DFT results

## (10$\bar{1}$1)-oriented HfRh$_4$Al$_3$ surface (R$\bar{3}$m), Al-terminated, with Rh and Al beneath and, on the other side, Rh-terminated, with Al beneath
r2SCAN meta-GGA results
average surface energy of the two slab faces: 2.16 J/m^2
average tensile surface stress (τ$_{11}$ + τ$_{22}$)/2: 2.0 N/m

## (101)-oriented alpha-Ta$_3$Ge surface, Ta-terminated, with Ta and Ta beneath and, on the other side, Ge-terminated, with Ge, Ta and Ta beneath
r2SCAN meta-GGA results
average surface energy of the two slab faces: 2.55 J/m^2
average tensile surface stress (τ$_{11}$ + τ$_{22}$)/2: 3.4 N/m

## (100)-oriented FePd$_7$ surface (Fm$\bar{3}$m), terminated by 4 Pd, with FePd$_3$ beneath and, on the other side, FePd$_3$-terminated, with 4 Pd beneath
r2SCAN meta-GGA results
average surface energy of the two slab faces: 1.77 J/m^2
average tensile surface stress (τ$_{11}$ + τ$_{22}$)/2: 1.8 N/m

## (001)-oriented Y$_4$TiO$_4$Se$_4$ surface (C2/m), Se-terminated, with Ti beneath and, on the other side, O-terminated, with 2 Y beneath
r2SCAN meta-GGA results
average surface energy of the two slab faces: 0.65 J/m^2
E − E$_{VBM}$ of occupied surface states: 0.24 eV
average tensile surface stress (τ$_{11}$ + τ$_{22}$)/2: 0.7 N/m

## (001)-oriented WMo surface (P4/nmm), terminated by 2 Mo, with WMo beneath and, on the other side, WMo-terminated, with 2 W beneath
r2SCAN meta-GGA results
average surface energy of the two slab faces: 3.78 J/m^2
average tensile surface stress (τ$_{11}$ + τ$_{22}$)/2: 2.9 N/m

## (10$\bar{1}$1)-oriented zirconium tin carbide MAX phase surface, Zr-terminated, with C beneath and, on the other side, Sn-terminated, with Zr and C beneath
r2SCAN meta-GGA results
average surface energy of the two slab faces: 1.76 J/m^2
average tensile surface stress (τ$_{11}$ + τ$_{22}$)/2: 2.1 N/m

## (001)-oriented Cu$_2$HgGeTeSe$_3$ surface (Cm), terminated by a half-occupied layer of Cu, with 2 Se beneath and, on the other side, terminated by a half-occupied layer of Cu, with Te beneath
r2SCAN+rVV10 results
average surface energy of the two slab faces: 0.44 J/m^2
average tensile surface stress (τ$_{11}$ + τ$_{22}$)/2: 0.2 N/m

## (10$\bar{1}$1)-oriented ZrTiN$_2$ surface (R$\bar{3}$m), Zr-terminated, with N beneath and, on the other side, N-terminated, with Ti beneath
r2SCAN meta-GGA results
average surface energy of the two slab faces: 2.42 J/m^2
average tensile surface stress (τ$_{11}$ + τ$_{22}$)/2: 0.2 N/m

## (001)-oriented Ta$_3$PdCu surface (I4mm), Cu-terminated, with Ta beneath and, on the other side, Pd-terminated, with Ta beneath
r2SCAN meta-GGA results
average surface energy of the two slab faces: 2.14 J/m^2
average tensile surface stress (τ$_{11}$ + τ$_{22}$)/2: 2.2 N/m

## (001)-oriented Y$_2$IrAgC surface (P4/mmm), IrAg-terminated, with Y$_2$C beneath and, on the other side, Y$_2$C-terminated, with IrAg beneath
r2SCAN meta-GGA results
average surface energy of the two slab faces: 2.08 J/m^2
average tensile surface stress (τ$_{11}$ + τ$_{22}$)/2: 1.1 N/m

## (01$\bar{1}$1)-oriented GeSi$_7$O$_{16}$ surface (P3$_1$21), terminated by 3 O, with O beneath and, on the other side, terminated by 4 O, with Ge$_2$Si$_{10}$O$_{16}$ beneath
r2SCAN meta-GGA results
average surface energy of the two slab faces: 1.19 J/m^2
E − E$_{VBM}$ of occupied surface states: 2.98 eV
surface LUMO depth below the bulk conduction band minimum: 0.63 eV
average tensile surface stress (τ$_{11}$ + τ$_{22}$)/2: 0.8 N/m

## NiSi$_2$ (nickel disilicide) (Cmce), (001) surface, terminated by 2 Si, with Si beneath and, on the other side, Si-terminated, with 2 Ni beneath
r2SCAN meta-GGA results
average surface energy of the two slab faces: 1.50 J/m^2
average tensile surface stress (τ$_{11}$ + τ$_{22}$)/2: -0.1 N/m